Simulation summary

Formula, Symmetry, Case, Functional, Remark, Result
monoclinic HfO₂, -, "calcium–vacancy defect pair (Ca_Hf–V_O), charge -1, spin 1/2, on the O site with 3 Hf at a mean 2.08 Å, about C1 symmetry, nucleus: Hf with 7 O at 2.04 to 2.25 Å, 3.38 Å from the atom with the most spin", HSE06, -, net spin on the atom (in its Voronoi cell) 0.006 electrons; net d spin on the atom (in its PAW sphere) 0.006 electrons
4H-SiC, P63mc, "Au on Si's site, 4H polytype, charge -1, spin 1, on the hexagonal site of Si, about Cs symmetry, nucleus: Si with 4 C at 1.82 to 1.89 Å, 3.16 Å from the atom with the most spin", HSE06, the ground state is unsure, net spin on the atom (in its Voronoi cell) 0.002 electrons; net s spin on the atom (in its PAW sphere) -0.002 electrons; net p spin on the atom (in its PAW sphere) -0.004 electrons; net d spin on the atom (in its PAW sphere) 0.005 electrons
diamond cubic Si, -, "zinc–cobalt defect pair (Zn_Si–Coᵢ), charge 0, spin 1/2, about Cs symmetry, nucleus: Zn with 4 Si at 2.29 to 2.60 Å and 1 Co at 2.40 Å, part of the defect, 2.4 Å from the atom with the most spin", HSE06, the ground state is unsure; may be spin-contaminated, net spin on the atom (in its Voronoi cell) -0.056 electrons; net s spin on the atom (in its PAW sphere) -0.001 electrons; net p spin on the atom (in its PAW sphere) -0.020 electrons; net d spin on the atom (in its PAW sphere) -0.011 electrons